With PBE, we obtain for the (001) PtPdSe₂S₂ surface (space group P2₁/c) (d_slab = 11.3 Å) a CBM depth below vacuum of 4.56 eV.